## a-SiO2 with 1.4 free OH/nm², one impact of a neutral 25 eV H atom, at normal incidence, lateral offsets 0.34 Å from O (0.6 Å down from the top) and 1.46 Å from Si (1.2 Å down from the top), surface at 0 K, at F_max on the projectile
r2SCAN molecular dynamics results
remark: one trajectory, not a mean; a learned potential made the glass
force acting on the projectile: 110.8 eV/Å
projectile–O nearest-neighbor distance: 0.57 Å
kinetic energy of the projectile: 9.70 eV

## bare W(110) surface, one impact of a neutral 50 eV Ar atom, incident angle 55° (0° = normal), undeflected path 1.28 Å from one W and 1.59 Å from a second, both in the topmost layer, sample at 0 K, frame with the highest force on the projectile
r2SCAN molecular dynamics results
remark: one trajectory, not a mean
force acting on the projectile: 50.4 eV/Å
projectile–W nearest-neighbor distance: 1.63 Å
signed depth of the projectile from the uppermost host atom (positive downward): -1.53 Å
kinetic energy of the projectile: 35.29 eV

## silicon (100) (clean p(2×2) buckled-dimer starting surface, added fluorine coverage 13.5 nm⁻²), one impact of a neutral 25 eV Ne atom, incident at 0° to the surface normal, trajectory 0.72 Å from F (height 1.0 Å above the top) and 1.81 Å from Si (depth 0.2 Å below the top), 0 K slab, snapshot at peak projectile force
r2SCAN molecular dynamics results
remark: one trajectory, not a mean
force acting on the projectile: 40.1 eV/Å
projectile–F nearest-neighbor distance: 1.33 Å
signed depth of the projectile from the uppermost host atom (positive downward): -1.90 Å
kinetic energy of the projectile: 12.60 eV